bismuth selenobromide, Vac_Br⁰ defect in a sheet, calculated in a cell of 36 atoms by r2SCAN meta-GGA (remark: doubtful) → VBM depth below vacuum 5.3 eV
CoAuCu₄Sn₆ [P3̄m1, trigonal], (101̄0) facet, 3.5 Å thick by HSE06 hybrid DFT → workfunction 4.5 eV
ferroelectric lithium tantalate, Ru_Li defect, substituted fraction x = 1/8 by GGA-PBEsol → substitution energy 5.5 eV
fluorite neptunium dioxide, (110) facet, 9.4 Å thick by PBEsol+U (remark: doubtful: it includes the strain energy of another functional's geometry) → specific surface energy 1.6 J/m²
C15 TiCr₂ by HSE06 hybrid DFT → DOS near E_F (about ±0.4 eV) 0.389 states/eV per atom
Mg3RhAg2 [P4/mmm] by HSE06 hybrid DFT → DOS near E_F (about ±0.4 eV) 0.253 states/eV per atom
Cd₄ZnSeTe₄ [I4̄m2, tetragonal] by GGA-PBEsol → computed energy gap 0.6 eV
MgSc2Br6 [C2/m], sheet, 2 layers by HSE06+D3(BJ) → computed energy gap 0.0 eV
CeOsSi3 [I4mm] by r2SCAN meta-GGA → cell volume per atom 18 A^3/atom
Nb₄ZnSi [P4/mcc, tetragonal] by GGA-PBEsol → lowest optical phonon frequency at Γ (imaginary shown as negative) 125.7 cm^-1
zinc-blende aluminum nitride, Hf_Al defect, 6.25% Hf doping by TASK (remark: doubtful) → net spin magnetization integrated over the cell 0.180 μB, maximum spin magnetic moment on a single atom 0.042 μB
Zr3Co2Cu3 [P31m], neutral Cu-on-Zr antisite, 24-atom cell, from the pure elements by HSE06 hybrid DFT (remark: doubtful: it includes the strain energy of another functional's geometry) → formation energy 1.7 eV
diiron silicide [P3̄m1, trigonal] by r2SCAN meta-GGA (remark: doubtful) → maximum spin magnetic moment on a single atom 2.773 μB
Yb₂OS₂ [P2₁/c, monoclinic], (010) facet, 10.0 Å thick by HSE06 hybrid DFT (remark: 4f levels left out) → computed energy gap 3.4 eV
CaY2Te3 [P-3m1], (11-20) surface, 4.4 Å film by HSE06 hybrid DFT → VBM depth below vacuum 3.0 eV
CoAgAl₂ [P3̄m1, trigonal] by GGA-PBEsol → cell volume per atom 14 A^3/atom
Ba₃NiO₄ [R3̄c, rhombohedral], S_O defect (next to 6 Ba), substituted fraction x = 1/16 by AM05 → net spin magnetization integrated over the cell 8 μB, maximum spin magnetic moment on a single atom 1.266 μB
HfTiAsP [P6₃mc, hexagonal], Se_P defect, substituted fraction x = 1/8 by optB88-vdW → DOS near E_F (about ±0.4 eV) 0.377 states/eV per atom
1T-vanadium disulfide, F_S defect, 25% F doping by rVV10 → lattice constant a 3.261 Å, lattice parameter c 5.476 Å, avg. dopant–NN distance (3 neighbors) 2.179 Å, relative change in mean atomic volume -4.904 %
Sc2MnRh3 [Cmmm], (010) surface, 6.6 Å film by PBEsol+DMFT → largest persistent d-electron local moment in the paramagnet 3.702 μB, largest equal-time local magnetic moment of any d shell 3.846 μB
LaScCu₄ [P6/mmm, hexagonal], (101̄0) facet, 14.6 Å thick by HSE06 hybrid DFT (remark: doubtful: it includes the strain energy of another functional's geometry) → specific surface energy 1.2 J/m²
Y₂Ni₂Se [R3̄m, rhombohedral], (112̄0) facet, 7.8 Å thick by HSE06 hybrid DFT (remark: doubtful) → workfunction 3.3 eV
chalcopyrite-type CuPN₂, Ge_N defect, substituted fraction x = 1/16 by r2SCAN meta-GGA → computed widest DOS gap near the Fermi level E_F 0.886 eV, computed occupied-unoccupied gap 0.000 eV
Zr2Ge [P31m], neutral Ge vacancy (site 2 of 2), 27-atom cell by HISS → DOS near E_F (about ±0.4 eV) 0.449 states/eV per atom